Q: What does PET-OMat-S+D3(BJ) (machine-learned potential) give for the neutral titanium vacancy (site 2 of 2) in Ti$_{2}$N$_{2}$ClBr (space group R3m, #160) (24-atom cell, chemical potentials of the pure elements)?
A: The formation energy is 9.97 eV.

Q: What does r2SCAN+D3(BJ) give for an indium-on-tin substitution in ordered Sn$_{0.25}$Si$_{0.75}$O$_{2}$ (space group Immm, #71) (1 out of 4)?
A: The calculated widest gap in the density of states around E$_{F}$ is 4.682 eV and the calculated electronic gap between occupied and empty levels is 0.000 eV.

Task: estimate the PBEsol result for beta-NiMn.
Answer: magnetization M 2.16 μ_B/atom

Task: estimate the PBE result for InAlO$_{3}$ (space group C2/m, #12).
Answer: ΔE$_{f}$ -2.25 eV/atom

Task: estimate the PBEsol result for NiSi$_{2}$(110) (space group Fm$\bar{3}$m, #225) (5.8 Å thick film).
Answer: average DOS within approximately ±0.2 eV of the Fermi level 0.503 states/eV per atom

Task: estimate the LDA result for K$_{2}$HgO$_{2}$(100) (space group I4/mmm, #139) (7.8 Å thick film).
Answer: conduction band minimum below the vacuum level 1.73 eV

Q: What does WC give for ordered Ge$_{0.25}$Si$_{0.75}$O$_{2}$ (space group C2, #5)?
A: The calculated widest gap in the density of states around E$_{F}$ is 4.901 eV and the calculated electronic gap between occupied and empty levels is 4.901 eV.

Task: estimate the PBEsol+D3(BJ) result for ordered Cs$_{0.5}$K$_{0.5}$(110) (space group P4/mmm, #123) (12.2 Å thick film) (remark: doubtful).
Answer: average DOS within approximately ±0.2 eV of the Fermi level 0.912 states/eV per atom